Simulation summary

Q: What does transition-state theory on rev-vdW-DF2//r²SCAN+rVV10 (no better than guessing on published processes) give for the initial uptake of MoO2Cl2 after the inhibitor butanal (100 Pa; a full layer wherever it stays) on adsorbate-free TiN(100) paired with non-crystalline HfO2 bearing 6.7 OH per square nanometre (precursor partial pressure 10 Pa) (remark: this method missed its lab check on sticking probabilities; first steps on ideal surfaces, not a film's selectivity; one patch of a glass that a learned potential made; the limits are for a further step that takes 1 s or no time; this approach missed its lab check on selectivity; uptake on HfO2 is rough; uptake on TiN(100) is rough)?
A: The lower bound on log10 of the TiN(100):HfO2 uptake-rate ratio at 250 °C is -12.6, the lower bound on log10 of the TiN(100):HfO2 uptake-rate ratio at 400 °C is -11.3, the lower bound on log10 of the TiN(100):HfO2 uptake-rate ratio at 550 °C is -12.1, the upper limit of the base-10 logarithm of the uptake rate on TiN(100) relative to HfO2 at 250 °C is -11.2, the upper limit of the base-10 logarithm of the uptake rate on TiN(100) relative to HfO2 at 400 °C is -9.6 and the upper limit of the base-10 logarithm of the uptake rate on TiN(100) relative to HfO2 at 550 °C is -8.3.